Calculated properties

1. bare monoclinic ZrO2(-111), N atom (bonded to H and 2 C, and to Zr of the surface) of intact adsorbed HNMe2, coverage 0.75 per nm²: r²SCAN ΔSCF on r²SCAN+rVV10 geometries (remark: not checked against measurements) core-level N 1s binding-energy shift (relative to N bonded to H and 2 C in gaseous HNMe2) 0.20 eV, initial-state part of the N 1s shift (relative to N bonded to H and 2 C in gaseous HNMe2) 1.91 eV, final-state (screening) part of the N 1s shift (relative to N bonded to H and 2 C in gaseous HNMe2) -1.71 eV